{"formula": "ordered In₀.₂Ga₀.₈P₀.₆Sb₀.₄", "sg": "R3m", "case": "+3% biaxial strain in the (0001) plane", "xc": "r2SCAN+D3(BJ)-ATM", "calculated band gap [eV]": 0.0}
{"formula": "RbZnInBr₆", "sg": "P312", "xc": "HSE", "calculated band gap [eV]": 3.9}